the reaction Ir(cyclo[CCH2CH2CHCHCH2CH2CH])(MeCp)* → Ir(MeCp)* + cyclo[CCH2CH2CHCHCH2CH2CH]* on Ir(111) by r2SCAN+rVV10//rev-vdW-DF2 (remark: the same calculation in rev-vdW-DF2 missed its lab check; only an estimate, as no saddle converged) -> transition-state energy relative to the adsorbed reactant 1.84 eV
CH3N(C)CH3(a) → N(CH3)2(a) + C(a), NiAl(110), Al/Ni termination by RPBE//rev-vdW-DF2 -> transition-state energy relative to the adsorbed reactant 1.09 eV
reaction Ru(chd)(CO)3* → Ru(cyclo[CH2CHCHCHCHCH])(CO)3* + H* on Ru(10-15), chd: 1,3-cyclohexadiene by optB88-vdW//rev-vdW-DF2 (remark: the same calculation in rev-vdW-DF2 missed its lab check; the barrier may be far too high, as the path may not begin at the reactant's lowest pose; it probably has a faster way to split) -> transition-state energy relative to the adsorbed reactant 0.89 eV, TS energy vs. gas-phase reactant -2.91 eV
the reaction CH3CHCH3* → CH3CCH3* + H* on Si-terminated C54-TiSi2(111) by RPBE//rev-vdW-DF2 -> transition-state energy relative to the adsorbed reactant 1.04 eV
SiCl3F(ads) → SiCl2F(ads) + Cl(ads) on Si-terminated CoSi2(111) by optB88-vdW//rev-vdW-DF2 (remark: the same calculation in rev-vdW-DF2 missed its lab check) -> transition-state energy relative to the adsorbed reactant 1.16 eV, TS energy vs. gas-phase reactant 0.66 eV
HCOOH(a) → HCO(a) + OH(a) on chlorine-precovered molybdenum (110) at 5.3 Cl nm⁻², lateral cell area: 1.12 nm² by r2SCAN+rVV10//rev-vdW-DF2 (remark: the same calculation in rev-vdW-DF2 missed its lab check on clean surfaces' barriers; the layer rearranges into a higher form than its reference, and a lower one may exist) -> transition-state energy relative to the adsorbed reactant 0.31 eV, reverse barrier referenced to the products adsorbed separately 1.92 eV, difference in gas-referenced transition-state energy between the covered and clean surfaces (covered − clean) 0.73 eV
MoO2Br2(ads) → MoO2Br(ads) + Br(ads) on Si-terminated Mo3Si(110) by optB88-vdW//rev-vdW-DF2 (remark: the same calculation in rev-vdW-DF2 missed its lab check; it probably has a faster way to split) -> transition-state energy relative to the adsorbed reactant 0.48 eV, TS energy vs. gas-phase reactant -2.86 eV
the reaction Ru(acac)3* → Ru(CH3C(O)CC(CH3)O)(acac)2* + H* on Ru/Si-terminated CsCl-type RuSi(110), acac: acetylacetonate by r2SCAN+rVV10//rev-vdW-DF2 (remark: the same calculation in rev-vdW-DF2 missed its lab check; the barrier may be too low, as DFT didn't follow the whole path) -> transition-state energy relative to the adsorbed reactant 0.92 eV, TS energy vs. gas-phase reactant -0.48 eV
surface reaction Co(CH2CHCH2)(CO)_ads → Co(CH2CHCH2)_ads + CO_ads at the Co/Si-terminated (100) surface of CoSi by optB88-vdW//rev-vdW-DF2 (remark: the same calculation in rev-vdW-DF2 missed its lab check) -> transition-state energy relative to the adsorbed reactant 0.28 eV
surface reaction Ir(CH2CHCH)_ad → Ir_ad + CH2CHCH_ad on IrSi(011) (Si-terminated, b < a < c axis convention) by RPBE//rev-vdW-DF2 (remark: the surface itself rearranges) -> transition-state energy relative to the adsorbed reactant 1.12 eV
reaction Al(acac)(CH3)* → Al(acac)* + CH3* on Al/Sc-terminated Al3Sc(111), acac: acetylacetonate by r2SCAN+rVV10//rev-vdW-DF2 (remark: the same calculation in rev-vdW-DF2 missed its lab check) -> transition-state energy relative to the adsorbed reactant 1.11 eV
NHN* dissociation to NH* + N* at the (111) surface of copper by r2SCAN+rVV10//rev-vdW-DF2 (remark: the same calculation in rev-vdW-DF2 missed its lab check) -> transition-state energy relative to the adsorbed reactant 1.05 eV
AlH(CH3)Br(ads) → Al(CH3)Br(ads) + H(ads) on Al-terminated Al3Ti(110) by rev-vdW-DF2 (remark: this method missed its lab check) -> transition-state energy relative to the adsorbed reactant 0.16 eV, TS energy vs. gas-phase reactant -1.69 eV
SiClCH3* decomposition to CH3* + SiCl* on an Ni-terminated δ-Ni2Si(100) slab with axes labelled so that b < a < c by rev-vdW-DF2 (remark: this method missed its lab check) -> transition-state energy relative to the adsorbed reactant 0.79 eV
dissociation of adsorbed HN(CH3)2 into adsorbed N(CH3)2 and H on the Hf/N-terminated HfN(100) surface by r2SCAN+rVV10//rev-vdW-DF2 (remark: the same calculation in rev-vdW-DF2 missed its lab check; the program warned about an electronic state) -> transition-state energy relative to the adsorbed reactant 0.96 eV, TS energy vs. gas-phase reactant -0.40 eV
the reaction Zn(iPr-amd)* → Zn* + iPr-amd* on Co(0001), iPr-amd: N,N'-diisopropylacetamidinate by rev-vdW-DF2 (remark: this method missed its lab check) -> transition-state energy relative to the adsorbed reactant 0.37 eV
SiCl3N(CH3)2* decomposition to N(CH3)2* and SiCl3* over the Si-terminated (210) facet of TiSi (lattice parameters ordered b < c < a) by rev-vdW-DF2 (remark: this method missed its lab check; only an estimate, as no saddle converged) -> transition-state energy relative to the adsorbed reactant 0.90 eV, TS energy vs. gas-phase reactant 0.02 eV
elementary step CCN* → CN* + C* on NiSi2(111) with Si termination by rev-vdW-DF2 (remark: this method missed its lab check) -> transition-state energy relative to the adsorbed reactant 2.02 eV
reaction AlCl* → Al* + Cl* on the Al/Ir-terminated IrAl(110) surface by r2SCAN+rVV10//rev-vdW-DF2 (remark: the same calculation in rev-vdW-DF2 missed its lab check) -> transition-state energy relative to the adsorbed reactant 1.27 eV, TS energy vs. gas-phase reactant -2.66 eV
fragmentation of adsorbed CH3NH into CH3 and NH adspecies on Al-terminated RuAl(100) by r2SCAN+rVV10//rev-vdW-DF2 (remark: the same calculation in rev-vdW-DF2 missed its lab check) -> transition-state energy relative to the adsorbed reactant 2.41 eV
elementary step SiH2OC(CH3)(CHC(CH3)(O))(ads) → acac(ads) + SiH2(ads) on the Rh(211) surface, acac: acetylacetonate by RPBE//rev-vdW-DF2 (remark: the barrier may be too low, as DFT didn't follow the whole path) -> transition-state energy relative to the adsorbed reactant 0.59 eV
the reaction MoO2(NH2)Br* → MoO2(HBr)(NH)* on Mo/N-terminated β-Mo2N(001) by rev-vdW-DF2 (remark: this method missed its lab check; the program warned about an electronic state; only an estimate, as no saddle converged; the top lies below the separated reactants or products) -> transition-state energy relative to the adsorbed reactant 2.71 eV
TiCl(ads) → Ti(ads) + Cl(ads) on γ-TiAl(110) (Al-terminated) by RPBE//rev-vdW-DF2 (remark: may include the slab's own magnetism) -> transition-state energy relative to the adsorbed reactant 1.03 eV
the reaction CH3N(CH)CH3* → CH3N(C)CH3* + H* on Al/Co-terminated CoAl(110) by rev-vdW-DF2 (remark: this method missed its lab check; the saddle is mainly another motion than the bond's breaking) -> transition-state energy relative to the adsorbed reactant 0.16 eV